crystal; symmetry; theory; result
α-niobium subcarbide(1 1 1); Pnma, orthorhombic; r2SCAN; surface energy per unit area 2.91 J/m^2
Cr3IrN; Pm-3m; r2SCAN; magnetic moment 0.34 Bohr magnetons per atom